{"formula": "hydroxylated α-Al2O3(0001), with 15.3 bridging OH per nm²", "case": "reaction O-H* + Al2Cl6 → O-Al2Cl5* + HCl (first ligand exchange), 1.37 nm² cell", "xc": "transition-state theory on HSE06-D3(BJ)//r2SCAN+rVV10", "remark": "r2SCAN+rVV10 missed its lab check on barriers; a barrierless path may exist; a higher saddle may lie on the way", "common logarithm of the rate coefficient in s⁻¹ for reaction from the adsorbed state at T = 100 °C": -1.5, "common logarithm of the rate coefficient in s⁻¹ for reaction from the adsorbed state at T = 200 °C": 1.6, "common logarithm of the rate coefficient in s⁻¹ for reaction from the adsorbed state at T = 300 °C": 3.6, "common logarithm of the rate coefficient in s⁻¹ for reaction from the adsorbed state at T = 400 °C": 5.1}
{"formula": "zircon-type ZrSiO4", "case": "Al–P defect pair (Al(Si)–P(Si)), most favourable atomic arrangement for each defect charge", "xc": "DD-r2SCAN", "remark": "the supercell may bias an open shell's anisotropy; not checked against measurements", "lowest principal value of the elastic dipole tensor for q = +1, E_F = E_VBM (positive = expansive) [eV]": 1.2, "intermediate principal value of the force dipole tensor (elastic dipole, positive for dilation of the crystal) in the +1 charge state, E_F at the valence band top [eV]": 6.3, "highest principal component of the elastic dipole tensor, P_max (charge state +1, Fermi level at the valence band maximum, positive for expansion of the host) [eV]": 9.3}
{"formula": "3C-SiC", "sg": "F-43m", "case": "C on Si's site next to a vacancy of Si, 3C polytype, charge -1, spin 3/2, about Cs symmetry", "xc": "DFT-HSE06", "combined contribution of all carbon atoms to the net spin magnetisation [electrons]": 2.87, "combined contribution of all silicon atoms to the net spin magnetisation [electrons]": 0.13}
{"formula": "conversion of adsorbed CH2CHCHO and adsorbed oxygen into adsorbed CH2CHCO and adsorbed OH on Ni(111)", "xc": "harmonic transition-state theory on r2SCAN+rVV10//rev-vdW-DF2", "remark": "the same calculation in rev-vdW-DF2 missed its lab check on barriers", "log10 of the forward reaction rate per site in s⁻¹ at unit coverages and 200 °C": -0.1, "log10 of the forward reaction rate per site in s⁻¹ at unit coverages and 300 °C": 2.3, "log10 of the forward reaction rate per site in s⁻¹ at unit coverages and 400 °C": 3.9, "log10 of the site-normalized backward rate constant in s⁻¹ at unit coverages, 300 °C": 2.4}
{"formula": "ZnInGaO4", "sg": "R3m", "case": "Co on Zn's site, ordered model, neutral, 3 unpaired electrons", "xc": "DFT-r2SCAN", "Co displacement from the ideal lattice site [Å]": 0.06}
{"formula": "single Ag atom adsorbed on Cu(100) at a biaxial strain of −1.5%", "xc": "r2SCAN+rVV10", "minimum adatom–Cu distance in the ground-state adsorption geometry [Å]": 2.58, "z_ad − z_top(clean) at the lowest-energy site [Å]": 1.90, "net Bader charge at the lowest-energy adsorption site [e]": -0.05, "unsigned Hirshfeld spin moment of the adatom in its ground-state adsorption site [μ_B]": 0.00}
{"formula": "gaseous NH3", "case": "name: ammonia", "xc": "binary-encounter-Bethe (BEB) theory on G0W0 levels//ωB97X-D3(BJ)", "remark": "not checked against measurements", "electron impact energy at maximum σ_ion [eV]": 80}
{"formula": "the transition state of the gas-phase protolysis BHCl2 + H2 → BH2Cl + HCl", "case": "singlet path", "xc": "ωB97X-D3(BJ)", "imaginary-mode wavenumber (magnitude) [cm-1]": 950, "boron–hydrogen interatomic distance for the additional bond joining the reactants [Å]": 1.47, "MBO of the extra B–H bond between the two reactants": 0.18, "net Hirshfeld charge on the first reactant moiety [e]": -0.13}
{"formula": "bilayer of α-In2Se3-type Al2Se3 (fourfold side up) on α-In2Se3-type Al2Se3 (fourfold side down) in AbBcA BcAaB stacking", "case": "stacking sequence read from the bottom up, capital letters denote anions", "xc": "r2SCAN+rVV10", "remark": "not checked against measurements", "vertical separation between the closest atomic planes of neighboring layers [Å]": 3.300, "interlayer shear mode frequency in the rigid-layer approximation [cm-1]": 13.8, "rigid-layer breathing mode frequency [cm-1]": 25.3}
{"formula": "silicon vacancy (V_Si) near the interface of SiO2 with (110)-oriented Si0.75Ge0.25 coherently strained to silicon", "case": "at a depth of 2.6 Å in the Si0.75Ge0.25 from interface 2, with 2 Ge + 2 Si as nearest neighbors", "xc": "DFT-r2SCAN", "remark": "one site in one model; includes a wider rearrangement of the stack; the same calculation in HSE06 missed its lab check", "effective correlation energy U for defect charge q = 0 [eV]": 0.74, "effective correlation energy U for defect charge q = -1 [eV]": 0.37}
{"formula": "zircon-type HfSiO4", "case": "B–F defect pair (B(Si)–F(O)), charge -1, spin 1/2, about Cs symmetry, nucleus: F with 2 Hf at 2.06 to 2.18 Å, part of the defect, 2.64 Å from the atom with the most spin", "xc": "PBEsol on HSE06 geometries", "remark": "this charge is never the stable one; in a test radical the isotropic part was over 25% off the all-electron value", "¹⁹F isotropic hyperfine interaction A_iso [MHz]": -1.94, "¹⁹F axial hyperfine parameter (A∥ − a_iso)/2 [MHz]": 1.47}
{"formula": "a-InGaZnO (In:Ga:Zn = 3:2:1)", "case": "In atom (neighbours O at 2.05, 2.06, 2.15, 2.18 and 2.28 Å; nearest metal Ga at 2.86 Å; 2.43 Å from the defect) at an O vacancy (charge +2; the missing O was bonded to 4 In; nearest metals In at 2.3 Å, In at 2.4 Å, In at 2.6 Å, In at 2.7 Å and Ga at 3.3 Å)", "xc": "DFT-r2SCAN", "remark": "not checked against measurements; a learned potential made the glass; the structure isn't a minimum in HSE06; without the cell's charged background, about 0.2 eV higher per unit of positive charge; with the core hole its sign may differ", "initial-state contribution to the In 1s binding energy shift from the average over In atoms in the defect-free film [eV]": 0.58, "initial-state In 1s core-level binding energy shift relative to the same atom in the defect-free structure [eV]": 0.41}